Computed values

HfZrO4 (P21), Cr on Zr's site, an ordered alloy | r2SCAN with HSE06 band edges (remark: a charge may not be stable; less sure for a partly filled d or f shell; the host's gap may be too narrow; this method missed its lab check) | transition level above valence band (-1/-2) 4.43 eV | transition level below conduction band (-1/-2) 1.27 eV
LiNbO3-type lithium tantalate, Mg at an interstitial site | DD-RSH-CAM (remark: a lower state may be missing; the guest may have taken a host atom's site; this method missed its lab check) | transition level above valence band (+2/+1) 5.97 eV | transition level below conduction band (+2/+1) 0.65 eV
substitutional Na on the B site (Na_B) in freestanding monolayer h-BN | rev-vdW-DF2 (remark: such values missed their lab check) | transition level above valence band (0/-1) 2.42 eV | transition level relative to the vacuum level (0/-1) -3.55 eV | transition level above valence band (-1/-2) 4.77 eV | transition level relative to the vacuum level (-1/-2) -1.20 eV
c-indium oxide, H at an interstitial site next to an O-site vacancy, net spin 1 μB at charge +2 and 0 μB at charge +1, in a metastable form at charge +1 | HSE06 hybrid DFT (remark: one charge is never the lowest (negative U); the pair isn't bound at some charges) | transition level above valence band (+2/+1) 2.42 eV | transition level below conduction band (+2/+1) 0.18 eV
zinc-blende Si0.5Ge0.5 (F-43m, #216), H at an interstitial site, an ordered alloy, net spin 0 μB at charge +1 and 1 μB at charge 0, in a metastable form at charge 0 | DD-r2SCAN (remark: one charge is never the lowest (negative U)) | transition level above valence band (+1/0) 0.77 eV | transition level below conduction band (+1/0) 0.33 eV
Si (silicon), substitutional Re | G0W0 from r2SCAN + r2SCAN relaxation energies (remark: spin-orbit coupling matters here, and is left out; less sure for a partly filled d or f shell; not converged with the cell's size; not checked against measurements) | transition level above valence band (0/-1) 0.55 eV [experiment: Si (Fd-3m): defect level below the conduction band = 0.07 eV (single crystal, for Re, acceptor, DLTS)]
α-beryllium oxide, Zn at an interstitial site | DD-RSH-CAM (remark: a lower state may be missing; a charge may not be stable; the host's gap may be too wide; this method missed its lab check) | transition level above valence band (-2/-3) 10.08 eV | transition level below conduction band (-2/-3) 1.59 eV | transition level above valence band (-3/-4) 10.27 eV | transition level below conduction band (-3/-4) 1.40 eV
free-standing 2H-MoS2 monolayer with Re at the S site | dielectric-dependent range-separated hybrid r2SCAN (remark: such values missed their lab check) | transition level above valence band (+1/0) 0.42 eV | transition level below conduction band (+1/0) 2.33 eV | transition level relative to the vacuum level (+1/0) -6.24 eV
an extra Cu atom in amorphous GeO2, mean over cells' lowest sites | r2SCAN+rVV10 on r2SCAN geometries (remark: not checked against measurements; a learned potential made the glass) | transition level above valence band (+2/+1) 1.19 eV | transition level above valence band (+1/0) 3.19 eV | transition level above valence band (0/-1) 3.20 eV
vacancy of W beside O on Se's site in free-standing monolayer 2H-WSe2 | r2SCAN+rVV10 + spin-orbit coupling (remark: such values missed their lab check) | transition level above valence band (+1/0) -0.26 eV | transition level below conduction band (+1/0) 1.67 eV | transition level relative to the vacuum level (+1/0) -5.35 eV | transition level above valence band (0/-1) 0.64 eV | transition level below conduction band (0/-1) 0.77 eV | transition level relative to the vacuum level (0/-1) -4.44 eV
P_S point defect in a free-standing Cairo-pentagonal PdS2 monolayer | r2SCAN+rVV10 (remark: such values missed their lab check) | transition level above valence band (+1/0) -0.20 eV | transition level below conduction band (+1/0) 1.64 eV | transition level relative to the vacuum level (+1/0) -5.95 eV | transition level above valence band (0/-1) 1.20 eV | transition level below conduction band (0/-1) 0.23 eV | transition level relative to the vacuum level (0/-1) -4.55 eV
CuAu-ordered GaAlAs2 (P-4m2), interstitial Au, an ordered alloy | G0W0 from r2SCAN + r2SCAN relaxation energies (remark: a lower state may be missing; spin-orbit coupling matters here, and is left out; less sure for a partly filled d or f shell; not converged with the cell's size; not checked against measurements) | transition level above valence band (+1/-1) 1.39 eV